Simulation summary

CoPd2Al3 (P4/mmm) by GGA-PBEsol -> cell parameter a 2.903 Å, length of lattice vector c 9.371 Å, mass per unit volume 7.415 g cm⁻³, average distance from each atom to its closest neighbor 2.553 Å, shortest nearest-neighbor distance 2.472 Å
Ba2TiSnO6 (Pmm2), P substituting for O (site 1 of 5), 1 in 24 by HSE -> cell parameter a 4.071 Å, b-axis length 8.058 Å, length of lattice vector c 4.238 Å, avg. dopant–NN distance 2.322 Å, atomic volume change ΔΩ/Ω0 3.379 %
monoclinic Br5 Li2 Mn1 (Cm) by HSE -> cell parameter a 10.66 Å, b-axis length 8.707 Å, length of lattice vector c 6.275 Å
hexagonal C2 Si1 Ti2 W1 (P6₃/mmc), Ga-on-Si substitution (Ga_{Si}), on 1 of 8 sublattice sites by r²SCAN -> cell parameter a 3.078 Å, length of lattice vector c 17.59 Å, ⟨d⟩ from the doped site to its 6 NNs 2.729 Å, atomic volume change ΔΩ/Ω0 0.422 %
hexagonal ordered In₀.₂₅Ga₀.₇₅Se (P6₃mc), Si-on-Ga substitution (Si_{Ga}) (site 3 of 3), on 1 of 18 sublattice sites by r2SCAN+D3(BJ) -> cell parameter a 3.819 Å, length of lattice vector c 32.48 Å, ⟨d⟩ from the doped site to its 4 NNs 2.375 Å, atomic volume change ΔΩ/Ω0 -0.383 %
monoclinic Hg1 Se2 Tl2 (P2₁/c) by r²SCAN -> cell parameter a 4.233 Å, b-axis length 11.61 Å, length of lattice vector c 6.388 Å
triclinic As1 H2 K2 P1 (P1) by GGA-PBEsol -> cell parameter a 4.987 Å, b-axis length 5.971 Å, length of lattice vector c 6.013 Å, mass per unit volume 2.024 g cm⁻³, average distance from each atom to its closest neighbor 1.892 Å, average nearest-neighbor distance for phosphorus atoms 1.463 Å
hexagonal Ag4 Mg6 Y1 (P-6m2), Au-on-Mg substitution (Au_{Mg}) (4-fold site), on 1 of 18 sublattice sites by r²SCAN -> cell parameter a 8.547 Å, length of lattice vector c 3.657 Å, ⟨d⟩ from the doped site to its 4 NNs 2.815 Å, atomic volume change ΔΩ/Ω0 -0.964 %
Zr3PtNiAuZn3 (P3) by r²SCAN -> cell parameter a 7.135 Å, length of lattice vector c 3.465 Å
orthorhombic Ba₂SiO₄ (Pnma), In-on-Si substitution (In_{Si}), on 1 of 4 sublattice sites by HSE -> cell parameter a 7.592 Å, b-axis length 5.710 Å, length of lattice vector c 10.83 Å, ⟨d⟩ from the doped site to its 4 NNs 2.040 Å, atomic volume change ΔΩ/Ω0 4.631 %
MgAu8Al2 (P-1), Hg substituting for Al, 1 in 6 by r²SCAN -> cell parameter a 4.063 Å, b-axis length 6.672 Å, length of lattice vector c 7.674 Å, ⟨d⟩ from the doped site to its 12 NNs 2.971 Å, atomic volume change ΔΩ/Ω0 1.644 %
monoclinic ordered Bi₂S₀.₅Te₂.₅ (Cm) by HSE06+D3 -> cell parameter a 20.89 Å, b-axis length 4.318 Å, length of lattice vector c 7.467 Å, mass per unit volume 7.483 g cm⁻³, average distance from each atom to its closest neighbor 2.972 Å, conventional-cell β 97.05 deg
rhombohedral Al4 Co2 Ir1 Ni1 (R-3m), Zn-on-Al substitution (Zn_{Al}) (next to 6 Al, 4 Co, 3 Ir and 1 Ni), on 1 of 16 sublattice sites by GGA-PBEsol -> cell parameter a 4.084 Å, length of lattice vector c 20.00 Å, ⟨d⟩ from the doped site to its 14 NNs 2.685 Å, atomic volume change ΔΩ/Ω0 -0.033 %
Ca2Ag4ZnAl3 (P-4m2) by r²SCAN -> cell parameter a 4.319 Å, length of lattice vector c 11.04 Å
AgCu9 (C2/m) by r²SCAN -> cell parameter a 8.130 Å, b-axis length 3.641 Å, length of lattice vector c 8.137 Å, mass per unit volume 9.372 g cm⁻³, average distance from each atom to its closest neighbor 2.513 Å, conventional-cell β 90.28 deg
6R-TaS₂, Au-on-Ta substitution (Au_{Ta}) (site 1 of 2), on 1 of 8 sublattice sites by r2SCAN+rVV10 -> cell parameter a 3.377 Å, length of lattice vector c 35.91 Å, ⟨d⟩ from the doped site to its 6 NNs 2.548 Å, atomic volume change ΔΩ/Ω0 2.205 %
orthorhombic Al2 C3 Th2 (Pnnm) by r²SCAN -> cell parameter a 5.434 Å, b-axis length 11.59 Å, length of lattice vector c 3.510 Å, mass per unit volume 8.321 g cm⁻³, average distance from each atom to its closest neighbor 2.189 Å, shortest nearest-neighbor distance 1.973 Å
monoclinic Ge4 La1 Rh2 Y1 (C2/m) by r²SCAN (remark: doubtful: a label or description may not fit the structure that was computed) -> cell parameter a 16.67 Å
cubic Ce1 Mn1 Ni4 (F-43m), Er-on-Ce substitution (Er_{Ce}), on 1 of 4 sublattice sites by GGA-PBEsol -> cell parameter a 6.832 Å, ⟨d⟩ from the doped site to its 16 NNs 2.850 Å, atomic volume change ΔΩ/Ω0 -0.589 %
Lu2Te3 (R-3), Sc substituting for Lu (site 2 of 3), 1 in 12 by r²SCAN -> cell parameter a 7.410 Å, length of lattice vector c 21.22 Å, ⟨d⟩ from the doped site to its 6 NNs 2.951 Å, atomic volume change ΔΩ/Ω0 -0.867 %
chalcopyrite ZnSnAs₂, Sc-on-Zn substitution (Sc_{Zn}), doped with 10% scandium by r²SCAN -> cell parameter a 5.903 Å, length of lattice vector c 11.86 Å, ⟨d⟩ from the doped site to its 4 NNs 2.632 Å, atomic volume change ΔΩ/Ω0 2.106 %
SiO2 (I-42d), Mg substituting for Si, 1 in 16 by r²SCAN -> cell parameter a 4.972 Å, length of lattice vector c 7.503 Å, ⟨d⟩ from the doped site to its 4 NNs 1.888 Å, atomic volume change ΔΩ/Ω0 3.579 %
monoclinic I3 Nb1 Te1 (P2/c) by r2SCAN+D3(BJ) -> cell parameter a 7.166 Å, b-axis length 7.476 Å, length of lattice vector c 13.52 Å, mass per unit volume 5.574 g cm⁻³, average distance from each atom to its closest neighbor 2.795 Å, conventional-cell β 98.50 deg
trigonal Al1 In5 P5 Sb1 (P3m1), S-on-P substitution (S_{P}) (site 2 of 5), on 1 of 15 sublattice sites by r²SCAN -> cell parameter a 4.223 Å, length of lattice vector c 20.55 Å, ⟨d⟩ from the doped site to its 4 NNs 2.625 Å, atomic volume change ΔΩ/Ω0 0.568 %